{"compound": "orthorhombic Sr2Pd2Ag", "space_group": "Immm, #71", "method": "HSE06", "lowest ω_opt(Γ) (< 0 if imaginary) [cm-1]": 69.71}